First-principles data

| crystal | space group | case | theory | result |
|---|---|---|---|---|
| Ge<sub>3</sub>Se<sub>2</sub>Te | C2/c | - | hybrid DFT (HSE06) | calculated direct gap E<sub>g</sub>,dir 0.448 eV |
| CaSn2Sb | P4/mmm | - | SOGGA | calculated E<sub>g</sub> 0.00 eV |
| Sc<sub>3</sub>Hf<sub>2</sub>AlRh<sub>6</sub> | Immm | biaxial ε<sub>∥</sub> = -1.2%, (010) plane | DFT (r2SCAN) | lattice parameter along the a axis 4.491 angstrom; cell length b 6.453 angstrom; c 13.45 angstrom; volumetric mass density 9.684 g/cm^3; mean nearest-neighbour distance 2.729 angstrom; shortest center-to-vertex distance in the Al coordination polyhedron 2.747 angstrom |
| LiVCoAl | F-43m | +2.4% biaxial strain in the (001) plane | PET-OMat-S (machine-learned potential) | atomic volume 12.4 Å³ per atom |
| Y<sub>2</sub>ScInN<sub>4</sub> | Pmm2 | - | DFT (r2SCAN) | atomic volume 13.4 Å³ per atom |
| CrW3Si8 | C222 | - | PBEsol+DMFT | largest paramagnetic-state d-shell local moment at long times 0.154 Bohr magnetons; instantaneous d-shell moment (maximum over sites) 1.858 Bohr magnetons; ratio of the quasiparticle effective mass to the band mass 1.070 |
| SrSnH<sub>6</sub> | Fm-3m | - | SevenNet-0 (machine-learned potential) | bulk modulus B 23 GPa |
| AuAgIn<sub>3</sub>Sn | Pmm2 | - | DFT (r2SCAN) | atomic volume 24.2 Å³ per atom |
| IrNi<sub>2</sub>GaB | P4/mmm | - | DFT (PBEsol) | formation energy -0.20 eV per atom |
| Y<sub>2</sub>H<sub>2</sub>SeS<sub>3</sub> | Pm | - | DD-r2SCANH | calculated E<sub>g</sub> 3.59 eV |
| In<sub>6</sub>AlAsSb<sub>6</sub> | Imm2 | - | hybrid DFT (HSE06) | calculated E<sub>g</sub> 0.33 eV |
| 1T-palladium diselenide | - | ε_[0001] = +1%, uniaxial | DFT (LDA) | density of states within about 0.2 eV of the Fermi energy 0.410 states/eV per atom; average Fermi velocity 5.891 10⁵ m/s; total energy per atom referenced to zero strain 0.416 meV atom⁻¹; tension-positive uniaxial stress 0.691 GPa |